r2SCAN predicts that wolframite-type gallium orthoniobate has a density of 5.91 g/cm³, an energy above competing phases of -11 meV/atom and a cohesive energy of 6.00 eV/atom.

r2SCAN predicts that the (102) surface of BeGeP2 in Pmma has a work function of 5.2 eV.

r2SCAN+rVV10 predicts that Rb2MgHgCdTe4 in I222 has an energy of formation of -0.9 eV per atom.

r2SCAN, Reuss's bound at 300 K predicts that YMnAsO6 in P312 has a Reuss bulk modulus at 300 K by r2SCAN of 171.5 GPa.

HSE06 predicts that Nd4O5Se in P-3m1 (remark: 4f levels left out) has a theoretical least direct gap of 3.68 eV.

r2SCAN gives AlSCl in P213 a bulk modulus of 7 GPa.

anisotropic Eliashberg theory in r2SCAN gives CaNb2CN2 in R-3m a superconducting temperature by anisotropic Eliashberg theory in r2SCAN, with any correction for spin-orbit coupling of 0.0 K.

r2SCAN predicts that Ni6Fe3S8 in R-3m has a volume of 15 Å³ per atom.

PBEsol gives the (21-30) surface of KMgPO4 in P63 (remark: perhaps lowered by a distortion) a surface energy of 0.8 J/m².

a learned potential, quasi-harmonic to first order, on a structure that the potential relaxed and DFT didn't predicts that phenakite-type Be2GeO4 has a thermal expansion along c at 300 K by a learned potential of 3.2 10⁻⁶/K.

r2SCAN gives Hf2ZrInB4 in P3m1 a density of 9.65 g/cm³, an energy above competing phases of 26 meV/atom, a cohesive energy of 6.60 eV/atom and a states at Fermi level of 0.27 per eV per atom.

HSE06 gives KGeNbO5 in Pna2_1 a theoretical band gap of 5.1 eV.

r2SCAN gives W9N in Amm2 a shear modulus of 162 GPa and a Young's modulus of 417 GPa.

r2SCAN predicts that TlSrAl3O6 in P-43m has a shear modulus of 29 GPa and a Young's modulus of 71 GPa.

r2SCAN predicts that BaSr3OTe3 in P4/nmm has an energy of formation of -2.2 eV per atom.

r2SCAN gives Ba7Bi8O24 in R32 a net moment of 0.0 μB per atom.